DFT-r2SCAN predicts that Si3As4O12 [P1] has an average volume per atom of 14.9 Å^3/atom.